DFT results

At the r2SCAN+rVV10 level, a Pca2_1 HfO2 (111) slab in vacuum (2 cation layers) (polar axis c, with 4 × (O replaced by 2 F) on each face per 45 Å² cell) (remark: not checked against measurements; it may have no barrier to the lower form; only metastable) shows an average bond length of 3-fold coordinated O at the positive polar surface of 2.13 Å, a mean net Bader charge of O coordinated to 3 metal atoms at the positive polar face of -1.29 e, an average bond length of 4-fold coordinated O at the positive polar surface of 2.21 Å and a mean net Bader charge of O coordinated to 4 metal atoms at the positive polar face of -1.32 e.
According to r2SCAN+rVV10, a freestanding Hf0.5Zr0.5O2 membrane with (210) faces and 8 cation layers, derived from the antipolar orthorhombic Pbca polymorph (indexed on a 10.0 × 5.2 × 5.1 Å cell, Hf and Zr in alternate planes, with 6 H2O taken up on each face per 73 Å² cell) (remark: not checked against measurements; sensitive to the arrangement of H) has an average bond length of 3-fold coordinated O at the surface with the higher vacuum level of 2.10 Å, a mean net atomic charge from Bader analysis for oxygen bonded to 3 cations at the surface with the higher vacuum energy level of -1.31 e, an average bond distance d_avg on the higher-vacuum-level face for OH coordinated by 1 cation of 2.10 Å, an average net Bader charge of OH with 1 cation neighbor at the higher-vacuum-level surface of -0.68 e, an average bond length of OH bonded to 2 cations on the surface with the higher vacuum level of 2.16 Å and an average net Bader charge of OH with 2 cation neighbors at the higher-vacuum-level surface of -0.69 e.